Simulation summary

DFT-r2SCAN gives SnY2Si in #38 a ρλ along the worst axis of 73.5 ×10⁻¹⁶ Ω m².